Calculated properties

formula & symmetry & system & method & remark & result \\
\hline
reaction ZrF$_{4}$(g) + 4 SiH$_{3}$N(CH$_{3}$)$_{2}$(g) → ZrSi$_{2}$(s) + 4 CH$_{3}$NCH$_{2}$(g) + 2 SiF$_{2}$(g) + 8 H$_{2}$(g) & - & - & rev-vdW-DF2 & this method missed its lab check, putting depositions too far uphill & reaction energy without zero-point or thermal corrections 7.70 eV; ΔG at 200 °C with each gas at 1 bar 1.32 eV; ΔG at 300 °C with each gas at 1 bar 0.20 eV; ΔG at 400 °C with each gas at 1 bar -0.93 eV \\
diamond-cubic germanium & Fd-3m, no. 227 & boron-antimony pair (B$_{\mathrm{Ge}}$–Sb$_{\mathrm{Ge}}$), at the measured lattice, charge 0, C3v symmetry, local vibrational mode: the highest of 2, 2-fold degenerate & r²SCAN & - & ¹¹B→¹⁰B isotope shift of the harmonic frequency for the defect's B atom 24.9 cm⁻¹ \\
cubic ZrN (zirconium nitride) & Fm-3m, no. 225 & indium dopant on a zirconium site (In$_{\mathrm{Zr}}$), rich limits from the elemental reference phases or the onset of spontaneous vacancy formation, neglecting secondary compound phases & PBEsol on r2SCAN geometries & not checked against measurements & solution energy of In under Zr-rich conditions, relative to bulk In 4.87 eV; solution energy of In under N-rich conditions, relative to bulk In 1.90 eV \\
diamond cubic silicon & - & sulfur-oxygen pair (S$_{\mathrm{Si}}$–O$_{\mathrm{i}}$), total magnetic moment 0 μB for q = +2 and 1 μB for q = +1 & HISS & such values missed their lab check & energy released on relaxing charge state +2 from the equilibrium geometry of charge state +1 to its own 0.31 eV; electron–phonon coupling strength (Huang–Rhys factor) in charge state +2, from the geometry of charge state +1 13; ħΩ (charge +2, +2/+1 configuration coordinate) 24 meV; energy released on relaxing charge state +1 from the equilibrium geometry of charge state +2 to its own 0.26 eV; electron–phonon coupling strength (Huang–Rhys factor) in charge state +1, from the geometry of charge state +2 12; ħΩ (charge +1, +2/+1 configuration coordinate) 22 meV \\
gaseous WCl2I3 & - & - & ωB97X-D3(BJ) & - & μ 0.73 D \\
clean InAs(110) & - & reaction Te(C2H5)2(g) → TeC2H5* + C2H5* (dissociative adsorption; TeC2H5 goes to the In atom and C2H5 to the As atom) at two bonded surface atoms (bare In and bare As), 1.57 nm² cell & transition-state theory on HSE06-D3(BJ)//r2SCAN+rVV10 & r2SCAN+rVV10 missed its lab check on barriers & log10 k (s⁻¹) for barrier crossing from the adsorbed state, 400 °C -1.0; log10 k (s⁻¹) for barrier crossing from the adsorbed state, 550 °C 1.7; log10 k (s⁻¹) for barrier crossing from the adsorbed state, 700 °C 3.6 \\
anion-substituted WZ Zn$_{0.67}$Mg$_{0.33}$O ([Se] = 8.33% of anions) & - & stress-free, one Zn$_{32}$Mg$_{16}$O$_{44}$Se$_{4}$ SQS, homogeneous ferroelectric reversal along the path through the layered-hexagonal nonpolar reference & PBEsol & not checked against measurements & ferroelectric switching barrier 110.7 meV per formula unit; energy of the switched state relative to the initial state, with the dopant sites unchanged 7.9 meV per formula unit; P$_{s}$ along c (ΔP/2) 78.6 μC/cm² \\
the reaction H2* → 2 H* on Mo(321) precovered with 2.4 acac per nm² & - & 1.67 nm² cell, acac: acetylacetonate & optB88-vdW//rev-vdW-DF2 & the same calculation in rev-vdW-DF2 missed its lab check on clean surfaces' barriers & reverse barrier height, E$_{b}$,rev, from products at infinite separation on the surface 1.21 eV; transition-state level on the energy profile, with the gas-phase reactant as zero -0.26 eV \\
theta-alumina & C2/m, no. 12 & hafnium dopant on an aluminum site (Hf$_{\mathrm{Al}}$), Al site surrounded by 6 O atoms averaging 1.93 Å away, m$_{tot}$(q = +1) = 0 μB, m$_{tot}$(q = 0) = 1 μB & r²SCAN & such barriers missed their lab check, and real ones can be far lower & classical h⁺ capture barrier (CCD curve crossing, q$_{initial}$ = 0) 1.36 eV \\
fluorinated monoclinic HfO2(-111), with 18.3 F per nm² & - & reaction Hf(py)* + pyridine(g) → Hf(py)2* (py = pyridine) at a top Hf atom (originally bonded to 6 F; already out on the surface, 6.3 Å from its lattice site), in a rebuilt form of the surface, 1.31 nm² cell & ωB97M-V//r2SCAN+rVV10 & not checked against measurements; crowded by its periodic images; the surface has many rebuilt forms, and lower ones may exist; the surface is metastable, as it has a lower form & reaction energy of the ligand's uptake -1.81 eV \\
gas-phase reaction Cr(C$_{6}$H$_{6}$)(CO)$_{2}$⁻ → Cr(C$_{6}$H$_{6}$)(CO)⁻ + CO & - & - & ωB97M-V//ωB97X-D3(BJ) & not checked against measurements; a ground state's spin is unsure; spin-contaminated & ΔE of dissociation at 0 K 1.89 eV \\
monoclinic hafnium oxide & P2$_{1}$/c, no. 14 & nitrogen-strontium pair (N$_{\mathrm{O}}$–Sr$_{\mathrm{Hf}}$), charge -1, on the O site with 3 Hf at 2.04 to 2.14 Å, atom: Hf with 6 O at 1.96 to 2.40 Å and 1 N at 2.10 Å, 2.1 Å from the defect & r²SCAN & - & ground-state partial charge on hafnium from Bader analysis 2.55 e; shift in the QTAIM atomic charge of Hf from its value in the defect-free crystal -0.10 e \\
amorphous phase of In-Ga-Zn-O with 5:1:3 cation stoichiometry & - & random O atom, defect-free & r2SCAN with half a core hole & such values missed their lab check; a learned potential made the glass & onset energy E$_{onset}$ of the O K absorption edge at 0.25 Mb (average of 48 site values, 1 eV broadening, calibrated against the measured ZnO peak) 531.65 eV; min E$_{onset}$ of the O K edge (48 sites, σ$_{abs}$ = 0.25 Mb, broadening 1 eV, aligned to exp. ZnO peak) 530.79 eV; maximum O K-edge absorption onset over 48 sites (cross-section threshold 0.25 Mb, 1 eV broadening, calibrated to the measured ZnO peak) 533.13 eV; spread (1 s.d.) of the X-ray absorption onset at the oxygen K edge among 48 sites 0.50 eV; average O K-edge NEXAFS onset energy (6 sites each bonded to 2 In and 1 Ga, 0.25 Mb cross-section criterion, 1 eV broadening, aligned using the experimental ZnO peak) 531.88 eV \\
amorphous Ga-Zn-O with Ga:Zn = 5:1 & - & O atom (neighbours Ga at 1.84 Å (which has 4 O), Ga at 1.98 Å (4 O), Ga at 2.12 Å (5 O), Ga at 2.25 Å (5 O); 2.4 Å from the defect) at an O vacancy holding two H (charge 0; as two H on metals; the missing O was bonded to 3 Ga; nearest metals Ga at 1.7 Å, Ga at 1.9 Å, Ga at 2.1 Å, Zn at 2.9 Å and Ga at 3.0 Å) & LAK on r2SCAN geometries & such values missed their lab check; a learned potential made the glass & C_Q(¹⁷O) -3.83 MHz; EFG asymmetry parameter η 0.48 \\
undercoordinated Si site (one dangling bond, three bonds to Si) occupied by B instead of Si near the interface between a film of HfO$_{2}$ and its Si(001) substrate & - & at a depth of 0.7 Å in Si, measured from interface 2 between its lower (001) face and HfO$_{2}$ & HSE06 & one site in one model; this method missed its lab check & trap energy E$_{T}$ − E$_{V}$ for the 0/-1 transition, referenced to the Si valence band 0.82 eV \\
the gas-phase ligand exchange WBr5 + GeH4 → WHBr4 + GeH3Br & - & - & PW6B95-D3(BJ)//ωB97X-D3(BJ) & not checked against measurements; strong spin-orbit coupling is left out & enthalpy change of the reaction at 298 K 8.4 kJ/mol \\
cubic boron nitride & - & sulfur–vacancy pair moving on the nitrogen sublattice, path: the lowest for long-range travel, charge +2 & PBEsol & the pair may not be bound; not checked against measurements & migration energy 6.97 eV; migration volume (positive if pressure raises the barrier) 3.2 Å3; strain derivative of the migration barrier for biaxial strain in the (001) plane (tensile positive), minimum over orientations -347 meV/%; rate of change of the diffusion barrier with equibiaxial tensile strain in the (001) plane, highest value over orientations 239 meV/%; (∂E$_{m}$/∂ε)_min over orientations, uniaxial stress along [110], tension positive -238 meV/%; largest (most positive) strain coefficient of the migration energy among orientations, under uniaxial tension along [110] 163 meV/% \\
single H atom adsorbed on Ir(110) & - & - & transition-state theory on r2SCAN+rVV10 with PBEsol's prefactor & this method missed its lab check on barriers; the program warned about an electronic state; the slab's magnetism may be an artefact; only a scale, as the barrier is under 3 kT & surface-diffusion hop rate per path, lowest-barrier direction, 250 °C 1e+12 s⁻¹; surface-diffusion hop rate per path, lowest-barrier direction, 400 °C 2.1e+12 s⁻¹ \\
A-type lanthanum oxide & - & yttrium-oxygen pair (Y$_{\mathrm{La}}$–O$_{\mathrm{i}}$), lowest-energy structure taken separately for each charge & HSE06 & not checked against measurements & minimum eigenvalue of the elastic dipole tensor P(q = -2), electron chemical potential at the VBM (positive for a defect that expands the host) 10.9 eV; intermediate principal double-force moment of the defect (elastic dipole, positive = expansive), charge -2, Fermi level at the top of the valence band 13.0 eV; highest principal component of the elastic dipole tensor, P$_{max}$ (charge state -2, Fermi level at the valence band maximum, positive for expansion of the host) 17.2 eV \\
Si$_{0.5}$Ge$_{0.5}$(100), with OH on each dimer's Si and H on its Ge, on alternate sides of the row & - & band of the symmetric Hf-Cl stretch of Cl bonded to Hf (one mode per cell) at the reacting site after the step O-H* + HfCl4 → O-HfCl3* + HCl, in-plane cell area of 1.2 nm² & rev-vdW-DF2 & one random arrangement of the alloy; the product may have lower forms & harmonic vibrational wavenumber ν̃ 356 cm⁻¹ \\
V-doped 2H-MoS$_{2}$ (P63/mmc) with 3.12% of Mo sites substituted (5.8×10²⁰ cm⁻³) & - & layered bulk, neutral dopants in a periodic supercell, undoped r2SCAN+rVV10 lattice parameters, without SOC & TASK on r2SCAN+rVV10 geometries & not checked against measurements & energy difference between the valence band edge and the Fermi level (E$_{v}$ − E$_{F}$) 0.301 eV; conduction band edge energy measured from the Fermi level 1.477 eV \\
an O vacancy with added H near the interface of amorphous SiO2 on amorphous InGaZnO4 & - & 6.4 Å into the amorphous InGaZnO4 from interface 1 & HISS & one site in one model; the defect moves or rebonds away from this site; a lower structure may be missing; the passivant doesn't stay bonded at the defect; includes a wider rearrangement of the stack; an unsure charge correction; its depth differs with its charge; not checked against measurements & passivation reaction energy referenced to H$_{2}$ molecules, with the Fermi level at mid-gap of amorphous InGaZnO$_{4}$ (negative = exothermic) -1.79 eV \\
gaseous AsHF2 & - & name: difluoroarsine & binary-encounter-Bethe (BEB) theory on G0W0 levels//ωB97X-D3(BJ) & not checked against measurements & total cross section for ionization by electron impact at 100 eV 5.94 Å²; total cross section for ionization by electron impact at 200 eV 5.13 Å²; total cross section for ionization by electron impact at 500 eV 3.24 Å²; total cross section for ionization by electron impact at 1000 eV 2.02 Å² \\
bare (0001)-oriented Ru & - & band of the rock of CH3 bonded to N (mixed with the antisymmetric N-C stretch of CH3 bonded to N; the 2nd highest in wavenumber of 3 such; 6 modes per cell) at the reacting site after the step Ti(NMe2)4 → Ti(NMe2)3* + NMe2*, in-plane cell area of 1.0 nm² & r2SCAN+rVV10 & the product may have lower forms & share of the assigned vibration in the band 70 % \\